DFT results

ZrTiPd [P4/nmm], Sc substituting for Zr, 1 in 8 by PET-MAD-S 1.6 (machine-learned potential) -> substitution energy -0.14 eV
AlB2-type YbB₂, neutral vacant Yb site, supercell size: 54 atoms by r²SCAN -> mean outward shift of the defect site's first shell of neighbours 0.033 Å, largest shift of a host atom 0.106 Å